Simulation summary

CsCl-type AgLi (Pm-3m) was studied in DFT (PBEsol) (remark: without LO-TO splitting), where its top zone-centre optical mode equals 341 cm⁻¹.
Ni4Ag5 (I4/mmm) was studied in EAM (force field) (remark: without LO-TO splitting), where its top zone-centre optical mode equals 219 cm⁻¹.
NiCo<sub>3</sub> (Pmmn) was studied in EAM (force field) (remark: without LO-TO splitting), where its top zone-centre optical mode equals 318 cm⁻¹.
Within MACE-MPA-0 (machine-learned potential), CoCu<sub>2</sub>SiSe<sub>4</sub> (Pmn2<sub>1</sub>) (remark: not the ground state; without LO-TO splitting) is found to have a top zone-centre optical mode of 354 cm⁻¹.
Within PET-OMat-S (machine-learned potential), ZrNbV2Ge2 (P4mm) (remark: without LO-TO splitting) is found to have a top zone-centre optical mode of 302 cm⁻¹.
Within r2SCAN meta-GGA, InZn<sub>2</sub>FeN (P4/mmm) (remark: not the ground state; doubtful: the cell isn't fully relaxed; without LO-TO splitting) is found to have a top zone-centre optical mode of 536 cm⁻¹.
Within SOGGA, BaKSb (F-43m) (remark: without LO-TO splitting) is found to have a top zone-centre optical mode of 118 cm⁻¹.
RuMo<sub>2</sub>Te<sub>4</sub> (P-1) was studied in DFT (PBEsol) (remark: without LO-TO splitting), where its top zone-centre optical mode equals 289 cm⁻¹.
Within PET-OMat-S+D3(BJ) (machine-learned potential), Cd4Be3S6Se (R3m) (remark: without LO-TO splitting) is found to have a top zone-centre optical mode of 637 cm⁻¹.
K<sub>4</sub>Na<sub>2</sub>AsBi (P-6m2) was studied in r2SCAN meta-GGA (remark: without LO-TO splitting), where its top zone-centre optical mode equals 167 cm⁻¹.
Within r2SCAN meta-GGA, ZrCuLa<sub>3</sub>S<sub>7</sub> (P6<sub>3</sub>) (remark: without LO-TO splitting) is found to have a top zone-centre optical mode of 384 cm⁻¹.
Within PET-MAD-S 1.6 (machine-learned potential), NaLiRaSnTe4 (I-4) (remark: without LO-TO splitting) is found to have a top zone-centre optical mode of 290 cm⁻¹.